formula & space group & method & E$_{f}$ [eV atom⁻¹] \\
\hline
ScZrAsP & No. 123 & r2SCAN & -1.54 \\
K3RuO4 & I-42m & r2SCAN & -1.42 \\
CrAs$_{2}$O$_{7}$ & No. 1 & r2SCANh & -1.46 \\
NaReO$_{3}$ & No. 2 & r2SCAN & -1.74 \\